Ti at the coincidence interface of Cu(111) with N-terminated TiN(111), one solute atom per 0.66 nm², matched at 4:3 surface cells, rotated by 30°, TiN strained by -2.4% and -2.4% by r2SCAN meta-GGA (remark: not checked against measurements; an idealized interface, with no sites tried inside the TiN; the two sides sheared, so it depends on the coverage) -> lowest segregation energy, referenced to a substitutional site in bulk Cu (negative values favour segregation) -2.63 eV
Ru solute atom at the Σ3 (112) symmetric tilt grain boundary about [1-10] in fcc Cu, one solute per 0.63 nm² of boundary area by DFT (PBEsol) (remark: the same calculation in r2SCAN missed its lab check) -> lowest segregation energy, referenced to a substitutional site in bulk Cu (negative values favour segregation) -0.08 eV
Pd at the Cu(111)/TaN(0001) coincidence interface with N-terminated WC-type TaN, on the most open Cu position, 1 solute per 0.66 nm², 4:3 surface-cell ratio, 30° in-plane rotation, TaN under -0.6% and -0.6% strain by r2SCAN meta-GGA (remark: not checked against measurements; an idealized interface, with no sites tried inside the TaN) -> segregation energy from substitutional solution in bulk copper (negative when the solute is bound) -0.02 eV